Compound & Space group & Case & Functional & Result \\
\hline
ordered NiGe$_{0.5}$Si$_{0.5}$(010) & Pmc2$_{1}$ & film thickness 16.9 Å & GGA-PBEsol & mean nearest-neighbour (NN) spacing 2.283 Å; film thickness (nucleus to nucleus) 15.49 Å; closest atom–atom distance 2.211 Å \\
Ca2MgPtPd & Imm2 & (100) surface, 4.3 Å film & GGA-PBE & mean nearest-neighbour (NN) spacing 2.701 Å; film thickness (nucleus to nucleus) 3.330 Å; closest atom–atom distance 2.546 Å \\
theta-Al$_{2}$O$_{3}$(001) & - & film thickness 16.5 Å & GGA-PBE & mean nearest-neighbour (NN) spacing 1.788 Å; film thickness (nucleus to nucleus) 15.44 Å; closest atom–atom distance 1.719 Å \\
ZrMoP & P-62m & (10-10) surface, 17.9 Å film & GGA-PBEsol & mean nearest-neighbour (NN) spacing 2.554 Å; film thickness (nucleus to nucleus) 16.43 Å; closest atom–atom distance 2.412 Å \\
B19 AuTi martensite(110) & - & film thickness 3.6 Å & GGA-PBEsol & mean nearest-neighbour (NN) spacing 2.663 Å; film thickness (nucleus to nucleus) 2.377 Å; closest atom–atom distance 2.601 Å \\
Ca$_{2}$SrF$_{6}$(10$\bar{1}$0) & P$\bar{3}$m1 & film thickness 6.8 Å & GGA-PBEsol & mean nearest-neighbour (NN) spacing 2.230 Å; film thickness (nucleus to nucleus) 5.744 Å; closest atom–atom distance 2.082 Å \\
Ni$_{3}$PtFe$_{2}$(110) & P4/mmm & film thickness 3.6 Å & GGA-PBEsol & mean nearest-neighbour (NN) spacing 2.402 Å; film thickness (nucleus to nucleus) 1.934 Å; closest atom–atom distance 2.370 Å \\
cuprite-type Ag$_{2}$O(111) & - & film thickness 11.1 Å & r²SCAN & mean nearest-neighbour (NN) spacing 2.060 Å; film thickness (nucleus to nucleus) 9.560 Å; closest atom–atom distance 2.028 Å \\
ordered Ga$_{0.5}$Al$_{0.5}$P$_{0.75}$As$_{0.25}$(010) & Cm & film thickness 9.8 Å & r²SCAN & mean nearest-neighbour (NN) spacing 2.351 Å; film thickness (nucleus to nucleus) 8.401 Å; closest atom–atom distance 2.308 Å \\
ordered Ga$_{0.5}$Al$_{0.5}$N(110) & P4/mmm & film thickness 4.1 Å & GGA-PBEsol & mean nearest-neighbour (NN) spacing 2.032 Å; film thickness (nucleus to nucleus) 2.198 Å; closest atom–atom distance 1.993 Å \\
ordered Ge$_{0.5}$Si$_{0.5}$O$_{2}$(110) & C222$_{1}$ & film thickness 5.1 Å & GGA-PBE & mean nearest-neighbour (NN) spacing 1.679 Å; film thickness (nucleus to nucleus) 2.413 Å; closest atom–atom distance 1.644 Å \\
InCuAg$_{2}$(11$\bar{2}$0) & P3m1 & film thickness 4.5 Å & GGA-PBEsol & mean nearest-neighbour (NN) spacing 2.619 Å; film thickness (nucleus to nucleus) 3.775 Å; closest atom–atom distance 2.348 Å \\
GaInS$_{3}$(100) & C2/m & film thickness 8.0 Å & r²SCAN & mean nearest-neighbour (NN) spacing 2.356 Å; film thickness (nucleus to nucleus) 8.213 Å; closest atom–atom distance 2.237 Å \\
Nb$_{2}$TaC$_{3}$(001) & Immm & film thickness 4.8 Å & GGA-PBE & mean nearest-neighbour (NN) spacing 2.179 Å; film thickness (nucleus to nucleus) 3.155 Å; closest atom–atom distance 2.123 Å \\
GaBNSb(11$\bar{2}$0) & R3m & film thickness 3.5 Å & GGA-PBEsol & mean nearest-neighbour (NN) spacing 1.730 Å; film thickness (nucleus to nucleus) 2.644 Å; closest atom–atom distance 1.400 Å \\
SiO$_{2}$(010) & Cc & film thickness 4.4 Å & r²SCAN & mean nearest-neighbour (NN) spacing 1.626 Å; film thickness (nucleus to nucleus) 2.233 Å; closest atom–atom distance 1.607 Å \\
Al$_{2}$CaSi$_{2}$(11$\bar{2}$0) & P$\bar{3}$m1 & film thickness 6.2 Å & GGA-PBEsol & mean nearest-neighbour (NN) spacing 2.574 Å; film thickness (nucleus to nucleus) 4.507 Å; closest atom–atom distance 2.456 Å \\
PtAs2 & - & (001) film, about 11 Å thick, with Sb for the outermost As & GGA-PBEsol & mean nearest-neighbour (NN) spacing 2.516 Å; thickness d from the bottommost to the topmost atom 9.040 Å; shortest interatomic distance between a substituted site and the remainder of the film 2.642 Å \\
Ga$_{4}$Ni$_{3}$(001) & C2/m & film thickness 13.9 Å & GGA-PBE & mean nearest-neighbour (NN) spacing 2.414 Å; film thickness (nucleus to nucleus) 12.21 Å; closest atom–atom distance 2.376 Å \\
Nb$_{2}$CN(100) & Imm2 & film thickness 4.5 Å & GGA-PBEsol & mean nearest-neighbour (NN) spacing 2.027 Å; film thickness (nucleus to nucleus) 2.954 Å; closest atom–atom distance 1.963 Å \\
TiTaC2 & R-3m & (11-20) surface, 7.8 Å film & GGA-PBE & mean nearest-neighbour (NN) spacing 2.127 Å; film thickness (nucleus to nucleus) 6.220 Å; closest atom–atom distance 2.050 Å \\
cadmoselite (CdSe) & - & (10$\bar{1}$0) surface plane, film thickness 11.2 Å & GGA-PBEsol & mean nearest-neighbour (NN) spacing 2.585 Å; film thickness (nucleus to nucleus) 9.194 Å; closest atom–atom distance 2.519 Å \\
TiTaSi4 & Amm2 & (010) surface, 5.3 Å film & GGA-PBEsol & mean nearest-neighbour (NN) spacing 2.485 Å; film thickness (nucleus to nucleus) 3.823 Å; closest atom–atom distance 2.387 Å \\
SnSSe & C2/m & two-dimensional (2D) nanosheet, 2 monolayers & PBE+D3(BJ) & mean nearest-neighbour (NN) spacing 2.635 Å; thickness d from the bottommost to the topmost atom 9.241 Å; average layer spacing d$_{avg}$ 5.971 Å \\